Relaxed structures from a DFT study of Ir(EtCp)(cod) adsorbed on Ir(211) precovered with 7.7 NH per nm²

They can include metastable forms and reference structures, such as a clean host or a free molecule. Learned potentials proposed many of the starting structures, and made any amorphous part.

A slab (C15H35Ir121N14), relaxed in rev-vdW-DF2 with the first 60 atoms held:
185
Lattice="13.643 0 0 -2.7286 13.3674 0 0 0 30" pbc="T T F"
Ir 6.822 0 6
Ir -0.273 1.337 6
Ir 6.276 2.674 6
Ir -0.819 4.01 6
Ir 5.73 5.347 6
Ir -1.364 6.684 6
Ir 5.184 8.02 6
Ir -1.91 9.357 6
Ir 4.639 10.694 6
Ir -2.456 12.031 6
Ir 2.183 0.446 6.788
Ir 8.732 1.782 6.788
Ir 1.637 3.119 6.788
Ir 8.186 4.456 6.788
Ir 1.091 5.792 6.788
Ir 7.64 7.129 6.788
Ir 0.546 8.466 6.788
Ir 7.094 9.803 6.788
Ir 0 11.139 6.788
Ir 6.549 12.476 6.788
Ir 11.187 0.891 7.575
Ir 4.093 2.228 7.575
Ir 10.642 3.565 7.575
Ir 3.547 4.901 7.575
Ir 10.096 6.238 7.575
Ir 3.002 7.575 7.575
Ir 9.55 8.912 7.575
Ir 2.456 10.248 7.575
Ir 9.004 11.585 7.575
Ir 1.91 12.922 7.575
Ir 0 0 8.363
Ir 6.549 1.337 8.363
Ir -0.546 2.674 8.363
Ir 6.003 4.01 8.363
Ir -1.091 5.347 8.363
Ir 5.457 6.684 8.363
Ir -1.637 8.02 8.363
Ir 4.912 9.357 8.363
Ir -2.183 10.694 8.363
Ir 4.366 12.031 8.363
Ir 9.004 0.446 9.151
Ir 1.91 1.782 9.151
Ir 8.459 3.119 9.151
Ir 1.364 4.456 9.151
Ir 7.913 5.792 9.151
Ir 0.819 7.129 9.151
Ir 7.367 8.466 9.151
Ir 0.273 9.803 9.151
Ir 6.822 11.139 9.151
Ir -0.273 12.476 9.151
Ir 4.366 0.891 9.938
Ir 10.914 2.228 9.938
Ir 3.82 3.565 9.938
Ir 10.369 4.901 9.938
Ir 3.274 6.238 9.938
Ir 9.823 7.575 9.938
Ir 2.729 8.912 9.938
Ir 9.277 10.248 9.938
Ir 2.183 11.585 9.938
Ir 8.732 12.922 9.938
Ir 13.36 1.331 10.706
Ir 6.26 2.664 10.697
Ir 12.803 4.011 10.707
Ir 5.707 5.345 10.699
Ir 12.259 6.676 10.713
Ir 5.157 8.026 10.708
Ir 11.712 9.36 10.704
Ir 4.628 10.687 10.722
Ir 11.172 12.029 10.727
Ir 4.073 13.361 10.711
Ir 1.09 5.788 11.445
Ir 6.536 12.472 11.445
Ir 2.175 0.439 11.466
Ir 8.706 1.791 11.506
Ir 1.612 3.117 11.489
Ir 8.155 4.438 11.479
Ir 7.615 7.121 11.474
Ir 0.503 8.451 11.5
Ir 7.083 9.812 11.46
Ir -0.011 11.139 11.462
Ir 11.189 0.893 12.294
Ir 4.087 2.228 12.299
Ir 10.66 3.568 12.262
Ir 3.537 4.877 12.289
Ir 10.096 6.231 12.293
Ir 3 7.582 12.282
Ir 9.54 8.916 12.293
Ir 2.447 10.253 12.268
Ir 8.972 11.589 12.326
Ir 1.889 12.92 12.341
Ir 13.591 0.01 13.143
Ir 6.536 1.375 13.064
Ir 13.07 2.686 13.076
Ir 6.005 4.014 13.091
Ir 5.448 6.652 13.072
Ir 11.962 8.009 13.061
Ir 4.311 12.029 13.133
Ir 12.486 5.343 13.171
Ir 4.87 9.311 13.163
Ir 11.397 10.671 13.152
Ir 8.988 0.42 13.767
Ir 1.914 1.824 13.806
Ir 8.426 3.125 13.847
Ir 1.354 4.426 13.831
Ir 7.842 5.805 13.76
Ir 0.831 7.147 13.85
Ir 7.379 8.419 13.794
Ir 0.243 9.776 13.811
Ir 6.803 11.147 14.042
Ir -0.249 12.486 13.978
Ir 10.85 2.246 14.643
Ir 10.285 4.881 14.638
Ir 3.3 6.313 14.6
Ir 2.651 8.822 14.611
Ir 4.553 0.841 14.744
Ir 3.837 3.562 14.7
Ir 9.822 7.615 14.713
Ir 9.288 10.223 14.718
Ir 2.205 11.585 14.717
Ir 8.797 12.876 14.728
N 1.08 0.32 14.801
N 0.014 5.575 14.805
N 6.022 9.455 14.828
N -1.101 10.852 14.811
N 5.374 12.36 14.822
N 9.447 3.335 15.612
H 0.661 0.201 15.732
H -1.553 10.825 15.735
H 4.84 12.428 15.707
H -0.366 5.527 15.757
H 5.649 9.331 15.777
N 3.938 5.118 15.891
N 11.482 0.994 15.953
N 4.516 2.302 15.981
N 10.486 6.28 15.966
N 2.724 10.154 15.954
N 9.731 11.664 16.026
N 2.739 12.99 16.049
N 9.365 8.881 16.166
H 6.545 4.478 16.342
H 9.101 3.269 16.578
H 7.459 7.005 16.711
H 4.479 5.243 16.776
H 5.02 2.446 16.864
H 10.165 6.234 16.942
H 10.087 9.025 16.893
H 3.151 10.242 16.885
H 9.228 11.544 16.922
H 2.2 12.919 16.93
H 11.551 1.018 16.977
H 4.525 7.689 17.187
C 6.931 4.887 17.276
C 7.428 6.22 17.468
H 2.281 7.174 17.49
H 2.46 4.91 17.941
C 4.296 7.366 18.212
C 2.831 6.988 18.427
C 7.102 4.199 18.526
H 6.824 3.166 18.735
C 2.675 5.513 18.837
C 8.006 6.321 18.792
Ir 5.73 5.937 18.877
H 8.296 8.425 18.859
H 9.771 7.488 19.014
H 5.885 8.632 18.965
H 2.386 7.657 19.183
C 8.714 7.526 19.34
C 5.106 7.918 19.27
H 4.024 3.872 19.429
C 7.793 5.074 19.439
C 3.936 4.965 19.486
H 1.808 5.377 19.514
H 8.068 4.827 20.462
C 4.56 5.602 20.618
C 4.592 8.137 20.682
H 3.875 8.98 20.712
C 8.664 7.654 20.861
H 2.876 6.859 21.133
H 7.623 7.673 21.215
H 9.159 8.578 21.191
H 5.092 4.942 21.313
C 3.97 6.856 21.265
H 5.446 8.443 21.307
H 9.172 6.812 21.354
H 4.141 6.819 22.352

A slab (C15H35Ir121N14), relaxed in rev-vdW-DF2 with the first 60 atoms held:
185
Lattice="13.643 0 0 -2.7286 13.3674 0 0 0 30" pbc="T T F"
Ir 6.822 0 6
Ir -0.273 1.337 6
Ir 6.276 2.674 6
Ir -0.819 4.01 6
Ir 5.73 5.347 6
Ir -1.364 6.684 6
Ir 5.184 8.02 6
Ir -1.91 9.357 6
Ir 4.639 10.694 6
Ir -2.456 12.031 6
Ir 2.183 0.446 6.788
Ir 8.732 1.782 6.788
Ir 1.637 3.119 6.788
Ir 8.186 4.456 6.788
Ir 1.091 5.792 6.788
Ir 7.64 7.129 6.788
Ir 0.546 8.466 6.788
Ir 7.094 9.803 6.788
Ir 0 11.139 6.788
Ir 6.549 12.476 6.788
Ir 11.187 0.891 7.575
Ir 4.093 2.228 7.575
Ir 10.642 3.565 7.575
Ir 3.547 4.901 7.575
Ir 10.096 6.238 7.575
Ir 3.002 7.575 7.575
Ir 9.55 8.912 7.575
Ir 2.456 10.248 7.575
Ir 9.004 11.585 7.575
Ir 1.91 12.922 7.575
Ir 0 0 8.363
Ir 6.549 1.337 8.363
Ir -0.546 2.674 8.363
Ir 6.003 4.01 8.363
Ir -1.091 5.347 8.363
Ir 5.457 6.684 8.363
Ir -1.637 8.02 8.363
Ir 4.912 9.357 8.363
Ir -2.183 10.694 8.363
Ir 4.366 12.031 8.363
Ir 9.004 0.446 9.151
Ir 1.91 1.782 9.151
Ir 8.459 3.119 9.151
Ir 1.364 4.456 9.151
Ir 7.913 5.792 9.151
Ir 0.819 7.129 9.151
Ir 7.367 8.466 9.151
Ir 0.273 9.803 9.151
Ir 6.822 11.139 9.151
Ir -0.273 12.476 9.151
Ir 4.366 0.891 9.938
Ir 10.914 2.228 9.938
Ir 3.82 3.565 9.938
Ir 10.369 4.901 9.938
Ir 3.274 6.238 9.938
Ir 9.823 7.575 9.938
Ir 2.729 8.912 9.938
Ir 9.277 10.248 9.938
Ir 2.183 11.585 9.938
Ir 8.732 12.922 9.938
Ir 13.35 1.338 10.706
Ir 6.252 2.676 10.716
Ir 12.812 4.006 10.723
Ir 5.712 5.342 10.707
Ir 12.266 6.677 10.71
Ir 5.175 8.012 10.704
Ir 11.711 9.362 10.711
Ir 4.613 10.684 10.707
Ir 11.178 12.024 10.713
Ir 4.077 13.366 10.693
Ir 8.177 4.452 11.434
Ir 7.079 9.802 11.444
Ir 2.159 0.435 11.493
Ir 8.697 1.779 11.509
Ir 1.631 3.116 11.456
Ir 1.076 5.787 11.466
Ir 7.616 7.154 11.544
Ir 0.518 8.473 11.492
Ir -0.001 11.139 11.45
Ir 6.518 12.48 11.498
Ir 11.208 0.893 12.251
Ir 4.089 2.202 12.293
Ir 10.628 3.563 12.314
Ir 3.535 4.891 12.298
Ir 10.086 6.243 12.291
Ir 2.991 7.579 12.273
Ir 9.564 8.92 12.275
Ir 2.446 10.244 12.329
Ir 9.011 11.587 12.292
Ir 1.895 12.916 12.295
Ir 13.617 0 13.084
Ir 6.542 1.299 13.074
Ir 12.488 5.353 13.14
Ir 5.435 6.668 13.069
Ir 11.979 8.034 13.08
Ir 4.868 9.336 13.108
Ir 4.354 12.059 13.058
Ir 13.035 2.641 13.155
Ir 5.949 3.993 13.182
Ir 11.411 10.685 13.202
Ir 8.975 0.421 13.838
Ir 1.915 1.739 13.821
Ir 8.415 3.114 13.824
Ir 7.879 5.746 13.803
Ir 0.805 7.171 13.813
Ir 6.767 11.132 13.79
Ir -0.273 12.488 13.818
Ir 0.264 9.783 13.857
Ir 1.39 4.453 13.963
Ir 7.307 8.389 13.996
Ir 10.834 2.202 14.627
Ir 3.793 3.632 14.635
Ir 3.329 6.171 14.612
Ir 9.808 7.56 14.629
Ir 4.393 0.877 14.698
Ir 10.43 4.844 14.735
Ir 2.687 8.912 14.703
Ir 9.264 10.256 14.687
Ir 2.364 11.547 14.727
Ir 8.714 12.922 14.655
N 0.538 2.804 14.805
N 7.083 4.222 14.848
N -0.022 5.653 14.796
N 5.907 9.633 14.79
N -1.057 10.944 14.836
N 10.022 0.641 15.598
N 8.494 8.672 15.646
H 0.127 2.753 15.747
H -0.429 5.55 15.734
H 5.392 9.688 15.687
H 6.685 4.156 15.79
H -1.405 10.89 15.806
N 4.431 2.409 15.924
N 3.37 7.524 15.925
N 10.437 6.326 15.957
N 3.28 10.313 16.007
N 9.205 11.655 16.04
N 2.371 13.001 15.968
N 11.133 3.519 16.069
H -0.978 8.515 16.441
H 9.713 0.569 16.575
H 8.176 8.566 16.618
H 3.974 7.705 16.737
H 2.28 0.148 16.782
H 2.885 13.129 16.848
H 4.779 2.445 16.889
H 10.581 3.413 16.935
H 2.788 10.264 16.917
H 0.408 11.347 16.9
H 8.718 11.573 16.946
H 10.511 6.385 16.98
H 10.249 9.201 17.423
H -2.623 13.002 17.398
C -1.274 8.502 17.492
H 1.471 8.171 17.617
C -0.509 13.141 17.817
C 0.082 11.734 17.871
H 0.928 6.564 18.031
C 11.091 8.848 18.012
C -1.975 13.144 18.279
H 2.833 0.464 18.421
C 0.978 7.599 18.421
C -0.422 8.111 18.586
H 0.471 0.756 18.719
H 1.621 10.519 18.788
Ir -1.079 10.291 18.93
C 0.813 11.233 19.008
C -2.261 12.013 19.249
H 10.316 11.751 19.317
C 11.148 8.701 19.447
H 2.844 7.269 19.485
C 1.822 7.619 19.693
C -1.188 8.204 19.795
H 1.883 8.634 20.114
H 10.323 8.862 20.14
H 1.793 12.832 20.113
C 1.042 12.033 20.277
C -1.465 11.74 20.424
H 2.3 0.274 20.462
H 1.4 6.961 20.467
H -0.85 7.94 20.793
C -0.274 12.612 20.823
H 1.476 11.353 21.028
H -1.996 11.289 21.27
H -0.224 12.682 21.92

A slab (C15H35Ir121N14), relaxed in rev-vdW-DF2 with the first 60 atoms held:
185
Lattice="13.643 0 0 -2.7286 13.3674 0 0 0 30" pbc="T T F"
Ir 6.822 0 6
Ir -0.273 1.337 6
Ir 6.276 2.674 6
Ir -0.819 4.01 6
Ir 5.73 5.347 6
Ir -1.364 6.684 6
Ir 5.184 8.02 6
Ir -1.91 9.357 6
Ir 4.639 10.694 6
Ir -2.456 12.031 6
Ir 2.183 0.446 6.788
Ir 8.732 1.782 6.788
Ir 1.637 3.119 6.788
Ir 8.186 4.456 6.788
Ir 1.091 5.792 6.788
Ir 7.64 7.129 6.788
Ir 0.546 8.466 6.788
Ir 7.094 9.803 6.788
Ir 0 11.139 6.788
Ir 6.549 12.476 6.788
Ir 11.187 0.891 7.575
Ir 4.093 2.228 7.575
Ir 10.642 3.565 7.575
Ir 3.547 4.901 7.575
Ir 10.096 6.238 7.575
Ir 3.002 7.575 7.575
Ir 9.55 8.912 7.575
Ir 2.456 10.248 7.575
Ir 9.004 11.585 7.575
Ir 1.91 12.922 7.575
Ir 0 0 8.363
Ir 6.549 1.337 8.363
Ir -0.546 2.674 8.363
Ir 6.003 4.01 8.363
Ir -1.091 5.347 8.363
Ir 5.457 6.684 8.363
Ir -1.637 8.02 8.363
Ir 4.912 9.357 8.363
Ir -2.183 10.694 8.363
Ir 4.366 12.031 8.363
Ir 9.004 0.446 9.151
Ir 1.91 1.782 9.151
Ir 8.459 3.119 9.151
Ir 1.364 4.456 9.151
Ir 7.913 5.792 9.151
Ir 0.819 7.129 9.151
Ir 7.367 8.466 9.151
Ir 0.273 9.803 9.151
Ir 6.822 11.139 9.151
Ir -0.273 12.476 9.151
Ir 4.366 0.891 9.938
Ir 10.914 2.228 9.938
Ir 3.82 3.565 9.938
Ir 10.369 4.901 9.938
Ir 3.274 6.238 9.938
Ir 9.823 7.575 9.938
Ir 2.729 8.912 9.938
Ir 9.277 10.248 9.938
Ir 2.183 11.585 9.938
Ir 8.732 12.922 9.938
Ir 6.805 0 10.688
Ir 13.349 1.342 10.707
Ir 6.26 2.672 10.717
Ir 12.812 4.008 10.722
Ir 5.711 5.343 10.711
Ir 12.265 6.675 10.707
Ir 5.173 8.011 10.71
Ir 11.715 9.361 10.704
Ir 4.611 10.69 10.714
Ir 11.176 12.026 10.713
Ir 8.177 4.452 11.434
Ir 7.073 9.802 11.449
Ir -0.004 11.135 11.45
Ir 2.161 0.439 11.49
Ir 8.703 1.775 11.508
Ir 1.63 3.121 11.457
Ir 1.079 5.788 11.465
Ir 7.613 7.149 11.546
Ir 0.516 8.464 11.48
Ir 6.523 12.475 11.497
Ir 11.203 0.896 12.254
Ir 4.087 2.232 12.283
Ir 10.636 3.564 12.315
Ir 3.52 4.897 12.324
Ir 10.089 6.241 12.299
Ir 2.99 7.576 12.313
Ir 9.571 8.921 12.267
Ir 2.446 10.23 12.282
Ir 9.004 11.589 12.294
Ir 1.913 12.921 12.264
Ir 13.615 0 13.075
Ir 6.544 1.292 13.078
Ir 12.492 5.362 13.149
Ir 5.43 6.667 13.068
Ir 11.985 8.042 13.078
Ir 4.856 9.336 13.121
Ir 4.348 12.066 13.083
Ir 13.039 2.642 13.174
Ir 5.942 3.977 13.183
Ir 11.403 10.701 13.17
Ir 8.979 0.415 13.836
Ir 1.897 1.76 13.822
Ir 8.419 3.115 13.81
Ir 7.879 5.742 13.815
Ir 0.805 7.185 13.813
Ir 0.266 9.774 13.833
Ir 6.756 11.12 13.802
Ir -0.222 12.54 13.845
Ir 1.373 4.472 13.915
Ir 7.359 8.38 13.967
Ir 4.393 0.817 14.627
Ir 10.828 2.199 14.637
Ir 9.841 7.557 14.638
Ir 2.233 11.671 14.604
Ir 3.823 3.593 14.724
Ir 10.429 4.86 14.741
Ir 3.376 6.197 14.738
Ir 2.683 8.937 14.713
Ir 9.273 10.243 14.682
Ir 8.708 12.926 14.653
N 0.552 2.839 14.816
N 7.083 4.203 14.843
N -0.012 5.673 14.8
N 5.942 9.566 14.783
N -1.044 10.967 14.788
N 10.013 0.634 15.604
N 8.511 8.659 15.648
H -0.403 5.587 15.746
H 5.542 9.419 15.718
H -1.416 10.947 15.745
H 0.171 2.791 15.769
H 6.698 4.09 15.787
N 4.532 2.192 15.907
N 3.571 7.705 15.936
N 10.456 6.339 15.996
N 2.715 10.453 15.977
N 9.274 11.663 15.999
N 11.026 3.511 16.082
N 3.522 4.883 16.206
H -1.823 12.954 16.419
H 9.696 0.571 16.579
H 8.18 8.551 16.614
H 3.29 10.545 16.823
H 12.841 1.089 16.864
H 4.597 2.199 16.931
H 10.476 3.4 16.948
H 4.292 5.024 16.883
H 10.274 6.321 17.007
H 3.441 7.672 16.955
H 8.949 11.604 16.974
H 0.42 10.369 17.073
H 0.415 13.262 17.238
H 11.484 9.532 17.268
C 0.998 0.043 17.41
C -0.135 1.012 17.738
C 2.337 0.236 17.901
H 0.272 2.025 17.911
C -0.157 10.287 17.993
C -1.519 9.828 18.1
H 2.726 2.345 18.241
H 9.362 9.192 18.224
H 9.133 13.283 18.614
C 2.726 1.39 18.807
Ir -1.272 11.978 18.93
C 12.706 0.539 18.959
H 3.763 1.217 19.143
H 9.132 10.74 19.064
C 9.248 9.656 19.215
C 0.359 10.49 19.32
H 12.249 1.393 19.501
C -1.873 9.812 19.48
H 1.372 10.783 19.582
H 8.33 9.266 19.676
H 1.006 2.221 19.874
C 10.829 13.062 19.891
C 1.809 1.485 20.039
C 10.47 9.37 20.085
C -0.715 10.235 20.229
H 10.531 8.284 20.287
C 1.204 0.124 20.385
H 10.242 12.426 20.57
H 2.382 1.857 20.903
H 10.351 9.851 21.069
H -0.67 10.309 21.314
H -1.247 13.12 21.379

A slab (C15H35Ir121N14), relaxed in rev-vdW-DF2 with the first 60 atoms held:
185
Lattice="13.643 0 0 -2.7286 13.3674 0 0 0 30" pbc="T T F"
Ir 6.822 0 6
Ir -0.273 1.337 6
Ir 6.276 2.674 6
Ir -0.819 4.01 6
Ir 5.73 5.347 6
Ir -1.364 6.684 6
Ir 5.184 8.02 6
Ir -1.91 9.357 6
Ir 4.639 10.694 6
Ir -2.456 12.031 6
Ir 2.183 0.446 6.788
Ir 8.732 1.782 6.788
Ir 1.637 3.119 6.788
Ir 8.186 4.456 6.788
Ir 1.091 5.792 6.788
Ir 7.64 7.129 6.788
Ir 0.546 8.466 6.788
Ir 7.094 9.803 6.788
Ir 0 11.139 6.788
Ir 6.549 12.476 6.788
Ir 11.187 0.891 7.575
Ir 4.093 2.228 7.575
Ir 10.642 3.565 7.575
Ir 3.547 4.901 7.575
Ir 10.096 6.238 7.575
Ir 3.002 7.575 7.575
Ir 9.55 8.912 7.575
Ir 2.456 10.248 7.575
Ir 9.004 11.585 7.575
Ir 1.91 12.922 7.575
Ir 0 0 8.363
Ir 6.549 1.337 8.363
Ir -0.546 2.674 8.363
Ir 6.003 4.01 8.363
Ir -1.091 5.347 8.363
Ir 5.457 6.684 8.363
Ir -1.637 8.02 8.363
Ir 4.912 9.357 8.363
Ir -2.183 10.694 8.363
Ir 4.366 12.031 8.363
Ir 9.004 0.446 9.151
Ir 1.91 1.782 9.151
Ir 8.459 3.119 9.151
Ir 1.364 4.456 9.151
Ir 7.913 5.792 9.151
Ir 0.819 7.129 9.151
Ir 7.367 8.466 9.151
Ir 0.273 9.803 9.151
Ir 6.822 11.139 9.151
Ir -0.273 12.476 9.151
Ir 4.366 0.891 9.938
Ir 10.914 2.228 9.938
Ir 3.82 3.565 9.938
Ir 10.369 4.901 9.938
Ir 3.274 6.238 9.938
Ir 9.823 7.575 9.938
Ir 2.729 8.912 9.938
Ir 9.277 10.248 9.938
Ir 2.183 11.585 9.938
Ir 8.732 12.922 9.938
Ir 6.805 0 10.69
Ir 13.349 1.341 10.707
Ir 6.259 2.669 10.712
Ir 12.812 4.008 10.724
Ir 5.713 5.344 10.709
Ir 12.267 6.676 10.707
Ir 5.173 8.012 10.707
Ir 11.714 9.362 10.707
Ir 4.611 10.69 10.715
Ir 11.176 12.024 10.716
Ir 8.177 4.452 11.435
Ir 7.072 9.803 11.448
Ir -0.002 11.135 11.443
Ir 2.158 0.437 11.493
Ir 8.705 1.78 11.51
Ir 1.631 3.122 11.456
Ir 1.08 5.787 11.466
Ir 7.615 7.152 11.541
Ir 0.512 8.466 11.485
Ir 6.519 12.478 11.498
Ir 11.204 0.898 12.254
Ir 4.084 2.233 12.268
Ir 10.631 3.563 12.319
Ir 3.517 4.894 12.342
Ir 10.098 6.241 12.29
Ir 2.988 7.571 12.304
Ir 9.571 8.92 12.271
Ir 2.446 10.222 12.296
Ir 9.001 11.587 12.293
Ir 1.91 12.923 12.272
Ir 6.546 1.295 13.083
Ir 12.498 5.355 13.149
Ir 5.44 6.674 13.059
Ir 11.985 8.04 13.077
Ir 4.851 9.337 13.132
Ir 4.343 12.069 13.081
Ir 10.877 13.365 13.076
Ir 13.041 2.642 13.168
Ir 5.956 3.981 13.154
Ir 11.398 10.702 13.199
Ir 8.967 0.421 13.836
Ir 1.894 1.762 13.814
Ir 8.408 3.117 13.835
Ir 7.889 5.748 13.802
Ir 0.81 7.165 13.796
Ir 0.256 9.787 13.825
Ir 6.755 11.125 13.795
Ir -0.233 12.513 13.838
Ir 1.378 4.46 14
Ir 7.344 8.382 13.974
Ir 4.367 0.821 14.597
Ir 10.829 2.202 14.631
Ir 9.827 7.555 14.626
Ir 2.233 11.685 14.614
Ir 3.85 3.558 14.716
Ir 10.433 4.843 14.739
Ir 3.443 6.163 14.742
Ir 2.666 8.905 14.705
Ir 9.263 10.252 14.684
Ir 8.702 12.924 14.655
N 0.534 2.811 14.829
N 7.059 4.244 14.831
N -0.022 5.676 14.813
N 5.938 9.585 14.791
N -1.046 10.959 14.819
N 10.011 0.641 15.597
N 8.513 8.664 15.649
H 6.576 4.271 15.742
H -0.442 5.607 15.748
H 5.558 9.494 15.739
H 0.116 2.732 15.765
H -1.351 10.933 15.808
N 4.432 2.138 15.941
N 2.778 10.451 15.934
N 10.464 6.33 15.961
N 3.37 7.629 15.968
N 9.189 11.65 16.029
N 11.093 3.511 16.085
N 4.307 4.959 16.083
H 9.697 0.576 16.573
H 8.208 8.556 16.625
H 0.184 8.874 16.602
H 2.104 0.636 16.728
H 11.135 9.093 16.731
H 4.91 2.245 16.843
H 3.294 10.542 16.818
H 10.517 3.403 16.935
H 3.721 4.868 16.932
H 3.774 7.732 16.906
H 8.732 11.568 16.949
H 0.548 11.999 16.918
H 10.501 6.375 16.986
H 10.897 13.152 17.094
C -0.418 8.837 17.512
C 11.805 8.966 17.578
C 1.991 0.233 17.748
C 0.062 12.304 17.853
C -2.226 13.361 18.043
H 2.42 0.994 18.422
H 0.024 0.9 18.468
H 2.151 8.968 18.487
C 0.094 8.596 18.837
Ir -0.959 10.664 18.771
H 1.774 7.298 18.886
H 1.665 11.336 18.932
H 10.197 11.739 18.898
C 11.437 8.869 18.97
C -2.435 12.167 18.955
C 0.732 11.905 19.063
C 1.537 8.344 19.158
H 10.425 8.907 19.371
C -1.012 8.598 19.736
C -1.745 11.998 20.213
H 4.027 0.255 20.272
H 1.678 0.674 20.384
C 0.68 12.706 20.352
C 1.919 8.598 20.614
H -0.969 8.444 20.81
H 2.993 8.429 20.773
C -0.766 13.043 20.751
H 1.684 9.632 20.904
H -2.286 11.445 20.99
H 1.14 12.095 21.147
H 1.376 7.926 21.295
H -0.849 13.089 21.848

A slab (C15H35Ir121N14), relaxed in rev-vdW-DF2 with the first 60 atoms held:
185
Lattice="13.643 0 0 -2.7286 13.3674 0 0 0 30" pbc="T T F"
Ir 6.822 0 6
Ir -0.273 1.337 6
Ir 6.276 2.674 6
Ir -0.819 4.01 6
Ir 5.73 5.347 6
Ir -1.364 6.684 6
Ir 5.184 8.02 6
Ir -1.91 9.357 6
Ir 4.639 10.694 6
Ir -2.456 12.031 6
Ir 2.183 0.446 6.788
Ir 8.732 1.782 6.788
Ir 1.637 3.119 6.788
Ir 8.186 4.456 6.788
Ir 1.091 5.792 6.788
Ir 7.64 7.129 6.788
Ir 0.546 8.466 6.788
Ir 7.094 9.803 6.788
Ir 0 11.139 6.788
Ir 6.549 12.476 6.788
Ir 11.187 0.891 7.575
Ir 4.093 2.228 7.575
Ir 10.642 3.565 7.575
Ir 3.547 4.901 7.575
Ir 10.096 6.238 7.575
Ir 3.002 7.575 7.575
Ir 9.55 8.912 7.575
Ir 2.456 10.248 7.575
Ir 9.004 11.585 7.575
Ir 1.91 12.922 7.575
Ir 0 0 8.363
Ir 6.549 1.337 8.363
Ir -0.546 2.674 8.363
Ir 6.003 4.01 8.363
Ir -1.091 5.347 8.363
Ir 5.457 6.684 8.363
Ir -1.637 8.02 8.363
Ir 4.912 9.357 8.363
Ir -2.183 10.694 8.363
Ir 4.366 12.031 8.363
Ir 9.004 0.446 9.151
Ir 1.91 1.782 9.151
Ir 8.459 3.119 9.151
Ir 1.364 4.456 9.151
Ir 7.913 5.792 9.151
Ir 0.819 7.129 9.151
Ir 7.367 8.466 9.151
Ir 0.273 9.803 9.151
Ir 6.822 11.139 9.151
Ir -0.273 12.476 9.151
Ir 4.366 0.891 9.938
Ir 10.914 2.228 9.938
Ir 3.82 3.565 9.938
Ir 10.369 4.901 9.938
Ir 3.274 6.238 9.938
Ir 9.823 7.575 9.938
Ir 2.729 8.912 9.938
Ir 9.277 10.248 9.938
Ir 2.183 11.585 9.938
Ir 8.732 12.922 9.938
Ir 13.36 1.327 10.71
Ir 6.27 2.665 10.706
Ir 12.812 4.021 10.696
Ir 5.716 5.343 10.712
Ir 12.271 6.681 10.687
Ir 5.186 8.028 10.72
Ir 11.722 9.364 10.719
Ir 4.621 10.692 10.691
Ir 11.187 12.018 10.715
Ir 4.081 13.365 10.716
Ir 2.179 0.426 11.463
Ir 8.722 1.768 11.476
Ir 1.613 3.103 11.464
Ir 8.156 4.456 11.476
Ir 1.074 5.806 11.489
Ir 7.624 7.126 11.483
Ir 0.53 8.467 11.451
Ir 7.097 9.806 11.476
Ir -0.017 11.137 11.498
Ir 6.534 12.467 11.514
Ir 10.09 6.223 12.226
Ir 11.2 0.888 12.285
Ir 4.095 2.219 12.287
Ir 10.617 3.546 12.291
Ir 3.533 4.908 12.283
Ir 3.01 7.58 12.285
Ir 9.59 8.894 12.26
Ir 2.425 10.248 12.275
Ir 9.041 11.603 12.282
Ir 1.884 12.913 12.302
Ir 0.016 0.038 13.125
Ir 6.487 1.289 13.117
Ir -0.526 2.676 13.113
Ir 5.914 3.986 13.09
Ir 5.387 6.716 13.143
Ir 4.838 9.343 13.101
Ir 4.289 12.056 13.126
Ir 12.509 5.255 13.151
Ir 11.955 8.055 13.157
Ir -2.138 10.667 13.282
Ir 1.347 4.421 13.739
Ir 1.875 1.766 13.797
Ir 0.297 9.793 13.802
Ir -0.345 12.485 13.845
Ir 9.071 0.449 13.925
Ir 8.476 3.072 13.929
Ir 0.878 7.095 13.936
Ir 7.318 8.457 13.878
Ir 6.882 11.133 14.047
Ir 7.77 5.803 14.094
Ir 10.268 4.872 14.537
N -0.992 6.728 14.492
Ir 9.757 7.544 14.518
N 4.998 10.785 14.471
Ir 11.01 2.357 14.648
Ir 9.305 10.166 14.556
Ir 4.303 0.898 14.703
Ir 3.759 3.517 14.698
Ir 3.25 6.114 14.679
Ir 2.73 8.953 14.714
Ir 2.092 11.672 14.717
Ir 8.899 12.882 14.663
N 7.596 1.478 14.782
N 6.972 4.101 14.769
N 6.348 7.015 14.852
N 0.847 8.562 15.341
N 7.491 9.76 15.409
H 4.551 10.727 15.433
N 7.018 12.64 15.404
Ir 13.356 1.393 15.516
H -1.321 6.699 15.463
C -1.849 10.73 15.519
H 7.169 1.488 15.719
H 6.526 3.842 15.665
N 9.122 6.053 15.678
H -1.194 9.885 15.743
C -1.261 12.093 15.739
H 0.993 3.801 15.769
N 4.849 2.384 15.942
H 12.635 4.873 15.956
N 3.734 7.648 15.967
H 4.759 7.764 15.995
N 3.017 10.464 16.023
N 3.405 4.823 16.116
C 10.465 10.644 16.2
N 1.783 12.956 16.152
H 0.461 8.457 16.29
H 6.612 12.552 16.347
C 0.262 3.306 16.445
H 7.093 9.662 16.352
H -0.351 12.093 16.363
C 10.025 12.068 16.352
C -2.37 12.923 16.385
H 8.788 5.995 16.648
H 10.94 7.893 16.748
C 11.003 2.555 16.8
H 4.406 2.292 16.872
C -0.782 4.305 16.869
H 4.066 4.975 16.895
H 3.356 7.565 16.916
H 2.51 10.351 16.916
H 2.511 13.081 16.874
H 11.246 0.487 17.037
H 1.887 2.036 17.038
H 9.937 2.397 17.062
C 11.859 1.382 17.157
C 0.827 2.258 17.209
H 9.344 12.189 17.205
H 10.791 4.655 17.299
C 11.517 3.837 17.435
H -2.069 13.143 17.421
C 10.36 9.846 17.507
H -0.297 5.012 17.575
C 11.165 8.553 17.607
H -1.395 8.753 17.618
H 9.294 9.635 17.704
H 10.686 10.524 18.323
C 12.538 1.3 18.532
H 11.595 3.672 18.527
H 10.922 8.009 18.532
C 0.286 1.953 18.592
H 12.64 0.233 18.784
H 0.989 1.3 19.133
H 0.255 2.901 19.16
H 11.865 1.721 19.302
